When the reaction O-Cu(hfac)* + HCOOH → O-Cu(O2CH)* + Hhfac (co-reactant's ligand exchange; following O-H* + Cu(hfac)2 → O-Cu(hfac)* + Hhfac; the grafted Cu is bonded to one O of the surface) on hydroxylated α-cristobalite SiO$_2$(101) with 4.9 single silanols per nm² (1.63 nm² cell) is calculated with r2SCAN+rVV10 (remark: this method missed its lab check on barriers; a higher saddle may lie on the way; the saddle may be that of another motion), the activation barrier (from the adsorbed state) is 1.17 eV, the transition-state energy (relative to the separated reactants) is -0.12 eV, the reverse barrier (from the adsorbed products) is 0.12 eV and the overall barrier (largest rise from any state to a later one, desorption included) is 2.19 eV.